Computed values

[HSE06 (relaxed in HSE06)] a-InGaZnO (In:Ga:Zn = 2:1:2) with one O atom replaced by N, on O site, pre-defect bond distances 1.96 Å to Zn and 2.10/2.18/2.33 Å to In (remark: a learned potential made the glass; not checked against measurements, and a related check on crystals missed; one site in one model; may include the glass's own relaxation; includes a lasting rearrangement of the glass): (0/+1) charge transition level below the CBM = 0.09 eV, (−1/+1) charge transition level above the VBM = 2.13 eV, (0/+1) charge transition level above the VBM = 2.36 eV
[r²SCAN+rVV10//rev-vdW-DF2] PF3(ads) on I-precovered Ru(0001) with an I areal density of 2.5 × 10^14 cm⁻², supercell area of 1.59 nm² (remark: the same calculation in rev-vdW-DF2 missed its lab check on clean surfaces; the layer rearranges into a lower form than its reference; the search may have missed a lower arrangement of the layer): binding energy to the surface (negative if bound) = -2.30 eV
[r²SCAN+rVV10] amorphous phase of InGaZnO4, reaction Zn-O + H2O → Zn-OH + H-O of one molecule with one Zn-O bond, one 2.05 Å bond, chosen for its low-lying saddle point, between the attacked Zn (bonded to 4 O) and the leaving O (bonded to 2 Ga and 2 Zn, at 99°, 113° and 126° to the bond) (remark: this method missed its lab check on reaction energies; a learned potential made the glass; other bonds change too; the search is unsure in glasses with a metal): overall reaction energy from the free gas molecule and guest-free glass to the product (negative if downhill) = -0.46 eV
[hybrid DFT (HSE06)] polar orthorhombic HfO2 doped with 6.25% Sc (cation-site basis) with both compensating (1.56%) and uncompensated (3.12%) vacancies on the O sites, fully relaxed (zero stress), one Hf30Sc2O61 SQS realization, single ferroelectric domain, Voigt axes 1 ∥ long lattice vector and 3 ∥ P counted from fluorite (remark: not checked against measurements): elastic stiffness constant C11 = 354 GPa, elastic stiffness constant C22 = 394 GPa, elastic stiffness constant C33 = 391 GPa, elastic stiffness constant C23 = 129 GPa, elastic stiffness constant C13 = 104 GPa, elastic stiffness constant C12 = 138 GPa
[HSE06 on r²SCAN geometries] a-InGaZnO (In:Ga:Zn = 1:1:2), O atom (bonded to 2 In and 2 Zn; 2.68 Å from the defect) at an O vacancy holding one H (charge +1; as H on metal; the missing O was bonded to 1 In and 3 Zn; nearest metals Zn at 1.8 Å, In at 2.1 Å, Zn at 2.3 Å, Zn at 2.5 Å and Zn at 3.6 Å) (remark: such values missed their lab check; a learned potential made the glass): electric quadrupole coupling constant C_Q of the O-17 nucleus = 2.47 MHz
[r²SCAN with a full core hole] amorphous In-Ga-Zn oxide (In:Ga:Zn = 1:3:6), O atom (neighbours Zn at 1.88 Å (which has 3 O), Ga at 1.97 Å (4 O), Zn at 2.04 Å (4 O), Zn at 2.07 Å (4 O); 2.38 Å from the defect) at an O vacancy (charge +2; the missing O was bonded to 1 Ga and 3 Zn; nearest metals Ga at 2.1 Å, Zn at 2.4 Å, Zn at 2.4 Å, Zn at 2.6 Å and Zn at 2.9 Å), 1 eV broadening, energy scale calibrated to ZnO's measured peak (remark: not checked against measurements; a learned potential made the glass; includes a lasting rearrangement of the glass): oxygen K-edge photoabsorption cross section at peak 1 of 2 = 1.12 Mb, maximum cross-section σ_max of O K-edge absorption peak 2 of 2 = 1.11 Mb
[spin-polarized r²SCAN+rVV10 on geometries relaxed without spin] MFM capacitor at V = 0 (film: Pca21 Hf0.5Zr0.5O2 (001), both electrodes: TiN (111) with Ti termination), 8 cation planes thick, ordered alloy, at -2% biaxial strain, rock-salt TiN strained to fit the film, abrupt single-domain model, polarization counted from cubic fluorite (remark: the same calculation in HSE06 missed its lab check): n-type Schottky barrier with polarisation pointing away from the interface = 0.99 eV, Schottky barrier for electrons Φ_Bn (P toward the contact) = 0.60 eV, E_F − E_V at the interface that the polarisation points away from = 3.63 eV, p-type SBH (polarization into the interface) = 4.03 eV
[hybrid DFT (HSE06)] Al-doped wurtzite Ga0.75Sc0.25N with Al on 50% of cation sites, fully relaxed, single Al24Sc12Ga12N48 SQS, single domain (remark: the same calculation in r2SCAN+rVV10 missed its lab check): piezoelectric charge constant d33 = 12.1 pm/V, piezoelectric charge constant d31 = -4.5 pm/V, piezoelectric charge constant d15 = -2.7 pm/V, clamped-film piezoelectric coefficient d33,f along c = 7.68 pm/V
[r²SCAN + a Boltzmann size-effect model] rock-salt TiN in Fm-3m, (111) top surface, current in that plane and perpendicular to [10-1], single crystal with fully diffuse surfaces (remark: not checked against measurements; its bulk resistivity comes from a calculation that missed its lab check): ρ_film (5 nm, 295 K) = 23.4 μΩ·cm, ρ_film (10 nm, 295 K) = 19.6 μΩ·cm, ρ_film (20 nm, 295 K) = 17.9 μΩ·cm
[DFT (r2SCAN)] V_O–N complex near the a-SiO2/a-InGaZnO4 interface, model 2, 0.5 Å deep in a-InGaZnO4, measured from interface 1 (remark: one site in one model; includes a wider rearrangement of the stack; not checked against measurements): E_b(N) at constant q = +1 (vs. free N atom, E_b > 0 means bound) = 2.95 eV, E_b(N) at constant q = 0 (vs. free N atom, E_b > 0 means bound) = 5.11 eV
[r²SCAN-D4//ωB97X-D3(BJ)] gaseous TiCl4(NMe3), name: tetrachloro(trimethylamine)titanium (remark: not checked against measurements): vertical ionization potential = 9.78 eV, adiabatic IP (cation fragments into a weakly bound complex) = 7.85 eV, electron affinity (vertical) = 1.69 eV, adiabatic electron affinity (AEA) = 2.21 eV, anion vertical detachment energy = 2.48 eV
[hybrid DFT (HSE06)] CuAu-ordered GaAlAs2 in P-4m2, Hf on Al's site, an ordered alloy (remark: this method missed its lab check): most positive thermodynamically stable charge state = 1 e, lowest stable charge state = 0.00 e
[r²SCAN-D4//ωB97X-D3(BJ)] the gas-phase dissociative electron attachment e⁻ + Sn(OMe)4 → Sn(OMe)3 + OCH3⁻ (remark: not checked against measurements): thermochemical threshold E_th(0 K) = 1.34 eV
[r²SCAN+rVV10] amorphous HfO2 with 6.7 OH per nm², reaction O-H* + Hf(MeCp)2Me2 → O-Hf(MeCp)Me2* + MeCpH (Hf(MeCp)2Me2 = dimethylbis(methylcyclopentadienyl)hafnium) at a full inhibitor layer of (dimethylamino)trimethylsilane (bound by SiMe3(NMe2) + H* → SiC3H9* + C2H7N; 2.5 per nm²), less one molecule per cell,, 1.19 nm² cell (remark: one patch of a glass that a learned potential made): interatomic distance between the reacting hydrogen and carbon atoms at the transition state = 1.37 Å, interatomic distance between the reacting hafnium and oxygen atoms at the transition state = 2.08 Å, shortest of the 3 reacting O–H distances at the transition state = 0.99 Å, TS O–H distance (reacting, longest of 3) = 1.79 Å, shortest of the 5 reacting Hf–C distances at the transition state = 2.63 Å, TS Hf–C distance (reacting, longest of 5) = 3.66 Å
[ωB97X-D3(BJ)] gaseous AlCl2(SMe), name: dichloro(methanethiolato)aluminium: stockholder (Hirshfeld) charge on Al = 0.49 e, Hirshfeld charge q(Cl) per atom = -0.19 e, Hirshfeld charge on the methanethiolato ligand = -0.11 e
[DFT (LDA)] Be-doped anatase TiO2 with 1 Be substituting for Ti and 1 oxygen vacancy per 12 formula units, most stable configuration found, fully relaxed cell, Cm symmetry, parent anatase axes a ≤ b (remark: the same calculation in PBEsol on the r2SCAN+rVV10 structure missed its lab check): clamped-ion permittivity ε_∞,a = 6.20, ε_∞ along b = 6.00, optical dielectric constant along the c axis = 5.77
[r²SCAN+rVV10] Hf(NMe2)4 adsorbed on bare In0.5Ga0.5As(110), not dissociated, surface concentration 0.51E14 cm-2 (remark: the alloy is an ordered stand-in): deformation energy of the substrate = 0.60 eV, deformation energy of the adsorbate = 1.37 eV, E_int between the deformed adsorbate and surface = -4.01 eV, nonlocal dispersion contribution to the adsorption energy = -0.83 eV
[PBE0-D3(BJ)/SMD//B3LYP-D4] aqueous cleavage of the B-O bond of [B(OH)F2-OSiH3]⁻ (a cluster model of borosilicate glass) by water, 3 further explicit waters, in pure water, an alternative to the lowest path found, dissociative path (remark: this method missed its lab check; rough, as a constrained structure stands in for a saddle): maximum Gibbs energy rise from the reactants or any minimum to a later transition state at 25 °C = 103.3 kJ mol⁻¹
[PBEsol on r²SCAN geometries] SiC in No. 216, slip by 1/6[11-2] on (111), slip between the narrowly spaced planes (glide set), 3% out-of-plane compression, p–V-type work against that constant normal stress counted (remark: not checked against measurements): γ_usf with in-plane atomic positions held fixed and relaxation along the plane normal = 3163 mJ/m², γ-surface energy at the full slip vector, atoms relaxed only perpendicular to the slip plane = 23.1 mJ/m²
[r²SCAN+rVV10] one Au atom on free-standing graphene with a trivacancy, at its deepest site: distance of the atom from the monolayer mid-plane = 0.08 Å, Bader charge of Au = 0.56 e, Hirshfeld atomic spin moment, Au = 0.03 μ_B, spin moment of the whole cell (N↑ − N↓) = 1 μ_B, shortest Au-C distance = 1.94 Å
[r²SCAN-D4//ωB97X-D3(BJ)] gas-phase reaction e + CoHCl2 → CoCl2 + H⁺ + 2e (remark: not checked against measurements): thermochemical threshold E_th(0 K) = 15.17 eV
[rev-vdW-DF2] an adlayer of atomic H on Rh(211), 1.07 nm² cell (remark: lies above a mixture of thinner and denser layers in rev-vdW-DF2): ΔE_f per adsorbate at 15.0 nm^-2 vs. H2(g), mean = -0.46 eV
[DD-r²SCAN] bixbyite In2O3 in Ia-3, Mg on In's site next to a vacancy of O, in its lowest form at each charge (remark: not checked against measurements): defect relaxation volume in charge state +2 at E_F = E_VBM = -0.3 Å^3, trace of the relaxation volume tensor for q = +2, E_F at the CBM = 11.1 Å^3
[LAK + Boltzmann transport with a constant mean free path] Sr2Cu6P5 (strontium copper phosphide) in No. 139, after r2SCAN structural relaxation (remark: not checked against measurements): Δρ_⊥/ρ_0 (orbital, averaged over three axes, Bλ = 100 T·nm) = 3.1 %, Δρ_⊥/ρ_0 (orbital, averaged over three axes, Bλ = 1000 T·nm) = 74 %, orbital magnetoresistance with field parallel to current (average of three axes, B times mean free path = 100 T nm) = 0.71 %, orbital magnetoresistance with field parallel to current (average of three axes, B times mean free path = 1000 T nm) = 14 %